Computed values

According to DFT-LDA, Cu4Cd2SiGeS8 (space group Amm2, No. 38) has a hole conductivity effective mass (directional harmonic mean) of 0.403 m0.
According to rVV10, C2H3N (space group Cmc21) (at 3 GPa) has a hole conductivity effective mass (directional harmonic mean) of 1.405 m0.